Computed values

YTlSeTe (R3m, No. 160), neutral missing yttrium atom (V(Y)), 28-atom cell, from the pure elements by PET-OMat-S (machine-learned potential) → E_f 6.1 eV